Calculated properties

At the TASK level, interstitial O near the interface of orthorhombic Hf0.5Zr0.5O2(100) on amorphous SiO2 (1.2 Å into the amorphous SiO2 from interface 1, bonded to 1 O + 1 Si at charge +2, bonded to 1 Hf + 1 Si at charge -2) (remark: one site in one model; not converged with the cell's size; the same calculation in HSE06 missed its lab check) shows an ε(0/-2) above the valence band of orthorhombic-phase Hf0.5Zr0.5O2 of 1.79 eV.